Computed values

AgGe2Te3 [C2/m], C2/m order; DFT (r2SCAN); density of electronic states g(E) within roughly 0.4 eV on either side of the Fermi level 0.376 states/eV per atom; total-energy difference E − E(ordered Immm) -0.137 meV per atom
Hf-Zr-Zn compound HfZr2Zn3 [I4/mmm]; DFT (r2SCAN) (remark: doubtful: the average over energy may be far from the value at the Fermi level itself, and can even change the other way); density of electronic states g(E) within roughly 0.4 eV on either side of the Fermi level 0.408 states/eV per atom